{"formula": "ordered CdSe0.125S0.125Te0.75", "sg": "Pm", "xc": "PET-OMAD-S (machine-learned potential)", "polycrystalline transverse sound velocity [km/s]": 1.578, "θD from elastic constants [K]": 166.1}
{"formula": "Y3Au2Al7", "sg": "R-3m", "xc": "MACE-MPA-0 (machine-learned potential)", "ΔHf [eV/atom]": -0.58}